First-principles data

r2SCANh run on tungsten diphosphide (space group C2/m, #12) finished: ΔHf = -0.4 eV per atom
r2SCAN run on NbO(AsO4) (space group P212121, #19) finished: ΔHf = -2.1 eV per atom
r2SCAN run on Sc16SnSi15O56 (space group R-3m, #166) finished: ΔHf = -3.3 eV per atom
r2SCAN run on AlO2H (space group P63/mmc, #194) finished: ΔHf = -2.5 eV per atom [experimental value: Al2O3(H2O) (phase not stated): formation enthalpy -1970.7 kJ/mol (298 K)]